First-principles data

[HSE06] CoSbS (P213), (110) facet, 2 Sb termination above CoSbS, from the bulk band edges: E_vac − E_VBM = 4.99 eV
[HSE06] ordered ZnSn0.5Ge0.5As2 (I-4), (110) facet, ZnSnAs2 termination above As, from the bulk band edges: E_vac − E_VBM = 5.18 eV
[HSE06] Ba12Cl5F19 (P-62m), (10-10) facet, F termination above BaF, from the bulk band edges: E_vac − E_VBM = 7.10 eV
[HSE06] B1 CdS, (111) facet, a half-occupied layer of S termination above Cd, from the bulk band edges: E_vac − E_VBM = 7.10 eV [experiment: CdS (phase not stated): ionisation energy 7.26 eV (photothreshold)]